DFT results

## Si(CH3)2(a) → SiCH3(a) + CH3(a) on the molybdenum (110) surface
r2SCAN+rVV10//rev-vdW-DF2 results
remark: the same calculation in rev-vdW-DF2 missed its lab check
activation barrier relative to the adsorbed reactant: 0.22 eV

## reaction Ru(dmbd)(CO)2* → Ru(dmbd)(CO)* + CO* on Ru(0001), dmbd: 2,3-dimethylbutadiene
r2SCAN+rVV10//rev-vdW-DF2 results
remark: the same calculation in rev-vdW-DF2 missed its lab check
activation barrier relative to the adsorbed reactant: 0.50 eV

## the reaction SiHN(C(CH3)(NCH3))(CH3)* → Me-amd* + SiH* on Rh(111), Me-amd: N,N'-dimethylacetamidinate
rev-vdW-DF2 results
remark: this method missed its lab check
activation barrier relative to the adsorbed reactant: 0.23 eV